Simulation summary

Compound  Space group  System  Functional  Result
MnPt3Se8  #12  -  r²SCAN+rVV10  mean distance from the Mn site to its 6 nearest neighbours 2.524 Å
PbCd4Se5  #44  -4.5% uniaxial strain along [001]  PBEsol  energy relative to the unstrained cell 2.950 meV/atom; uniaxial stress, positive in tension -0.600 GPa